Calculated properties

Q: What does DFT-PBEsol give for cubic CsSnCl3 [Pm-3m]?
A: The formation energy is -1.49 eV per atom.

Q: What does BLYP+D3 give for MgZnSe2 [Pca21] (2 + 2 superlattice)?
A: The formation energy is -1.15 eV per atom.

Task: estimate the optB88-vdW result for ScVSi2 [Pmn21].
Answer: formation energy -0.55 eV per atom

Q: What does DFT-PBE give for Na6ZnAlSn [C2/m] (2 + 2 superlattice)?
A: The formation energy is -0.03 eV per atom.

Q: What does DFT-PBE give for titanium tantalum vanadium carbide (TiTa2VC2) [Pm, #6]?
A: The formation energy is -0.61 eV per atom.

Task: estimate the PBE+D3(BJ) result for a two-dimensional crystal of niobium diselenide.
Answer: formation energy -0.73 eV per atom

Task: estimate the PET-MAD-S 1.6 (machine-learned potential) result for NbWAl10 intermetallic [P312, #149] (1:1 superlattice).
Answer: formation energy -0.21 eV per atom

Task: estimate the rVV10 result for ordered GeS0.5Te0.5 [Pmc21, #26].
Answer: formation energy -0.21 eV per atom

Q: What does DFT-PBEsol give for CoCu intermetallic [P4/mmm, #123] (3:3 superlattice) (remark: doubtful: it includes the strain energy of another functional's geometry)?
A: The formation energy is 0.10 eV per atom.

Task: estimate the PW91 result for BaLaAl2Si2 [P6mm] (1 + 1 superlattice) (remark: doubtful: it includes the strain energy of another functional's geometry).
Answer: formation energy -0.44 eV per atom

Q: What does DFT-r2SCAN give for WSSe [Cm] (remark: doubtful: it includes the strain energy of another functional's geometry)?
A: The formation energy is -0.74 eV per atom.

Q: What does DFT-r2SCAN give for Bi2ScAlO6 [R3m] (1 + 1 superlattice) (remark: doubtful: it includes the strain energy of another functional's geometry)?
A: The formation energy is -2.44 eV per atom.

Task: estimate the DFT-PBE result for Fe2Co2NiPt intermetallic [P4mm, #99] (1:1 superlattice) (remark: doubtful: it includes the strain energy of another functional's geometry).
Answer: formation energy -0.01 eV per atom

Q: What does LAK give for TaNbCN [Pmm2] (2 + 2 superlattice) (remark: doubtful: it includes the strain energy of another functional's geometry)?
A: The formation energy is -0.75 eV per atom.

Task: estimate the DFT (LDA) result for Mg6SSe5 [Cm, #8] (remark: doubtful: it includes the strain energy of another functional's geometry).
Answer: formation energy -1.32 eV per atom

Task: estimate the DFT (LDA) result for Cd2MnNiO4 [P3m1] (2 + 2 superlattice) (remark: not the ground state).
Answer: formation energy -0.99 eV per atom

Q: What does DFT-PBEsol give for ordered Ta0.5Nb0.5Ga3 [Cmmm, #65] (1:1 superlattice) (remark: doubtful: it includes the strain energy of another functional's geometry)?
A: The formation energy is -0.30 eV per atom.

Q: What does MACE-MPA-0 (machine-learned potential) give for SnZrHfSiO8 [Pmm2, #25] (2:2 superlattice)?
A: The formation energy is -2.86 eV per atom.

Q: What does PET-OMat-S (machine-learned potential) give for NiCoSi2Ge2 [P4/mmm, #123] (2:2 superlattice)?
A: The formation energy is -0.29 eV per atom.

Q: What does MACE-MPA-0 (machine-learned potential) give for rubidium potassium niobium oxide (RbKNb2O6) [Pma2, #28] (2:2 superlattice)?
A: The formation energy is -2.56 eV per atom.

Q: What does PET-MAD-S 1.6 (machine-learned potential) give for Bi2SnInCu2Pd2 [P3m1, #156] (1:1 superlattice)?
A: The formation energy is -0.17 eV per atom.

Q: What does DFT-r2SCAN give for GeC3 [P-4m2, #115]?
A: The formation energy is 0.84 eV per atom.

Q: What does DFT-PBE give for ordered Hg0.5Mg0.5Se [P63mc, #186] (remark: doubtful: it includes the strain energy of another functional's geometry)?
A: The formation energy is -0.73 eV per atom.

Q: What does DFT-PBE give for W2ReMoSe8 [P-6m2] (1 + 1 superlattice) (remark: doubtful: it includes the strain energy of another functional's geometry)?
A: The formation energy is -0.42 eV per atom.